First-principles data

formula; symmetry; case; experimental value; method; remark; energy of formation [eV/atom]
PtNb2S4Se2; C2/m, #12; -; -; HSE06+D3(BJ); doubtful: it includes the strain energy of another functional's geometry; -0.97
intermetallic TiRh2; Cmmm, #65; -; -; PET-OMAD-S (machine-learned potential); -; -0.72
NbMoSe2Te2; Cm, #8; -; -; HSE06+D3(BJ); doubtful: it includes the strain energy of another functional's geometry; -0.61
BaPt3; R-3m; -; -; DFT-LDA; doubtful: it includes the strain energy of another functional's geometry; -0.54
Tl2ZnSnSe4; I-42m; -; -; GGA-PBEsol; -; -0.43
La4Co2Zn3; P2/m; -; -; MACE-MPA-0 (machine-learned potential); -; -0.26
yttrium silver selenide (Y2AgSe); Cmcm, #63; -; -; HSE; doubtful: it includes the strain energy of another functional's geometry; -1.17
intermetallic Ce2CuPtIn; Pmc2_1, #26; -; -; PET-OMat-S (machine-learned potential); -; -0.66
intermetallic TiMo2Al2; P4/mbm, #127; -; -; TM; doubtful: it includes the strain energy of another functional's geometry; -0.24
CuAsTe3; Cmc2_1, #36; -; -; DFT-LDA; doubtful: it includes the strain energy of another functional's geometry; 0.09
Mn2Fe4PdPtCo4; C2/m, #12; -; -; rMS-RPBEl; doubtful: it includes the strain energy of another functional's geometry; -0.20
InGa4P2Sb3; R3m, #160; -; -; r²SCAN; -; -0.27
alpha-MgCl2; R-3m; sheet, 1 layer; -; rev-vdW-DF2; -; -2.03
cesium magnesium manganese fluoride (Cs2MgMnF6); P4/mmm, #123; -; -; GGA-PBEsol; -; -2.88
intermetallic SrCo2Ga2; I4/mmm, #139; -; -; mBEEF; doubtful: it includes the strain energy of another functional's geometry; -0.21
GeS2 (germanium disulfide); Fdd2, #43; -; GeS2 (phase not stated): formation enthalpy -125.4 kJ/mol (298 K); MACE-MPA-0 (machine-learned potential); -; -0.34